compound, symmetry, method, formation energy per atom [eV per atom]
Si9O2N6, P21, r2SCAN meta-GGA, -1.28
K2Sb4O11, R-3c, r2SCAN meta-GGA, -1.64
AlZrCN, P3m1, r2SCAN meta-GGA, -1.06
Co3NiSi8, Pm-3m, r2SCAN meta-GGA, -0.42
Nb11AgLi60O60, P2/m, r2SCAN meta-GGA, -2.37
Co2LaGe2, I4/mmm, r2SCAN meta-GGA, -0.54
NiFeB, P4/mbm, r2SCAN meta-GGA, -0.20
IrRhB2, P-6m2, r2SCAN meta-GGA, -0.34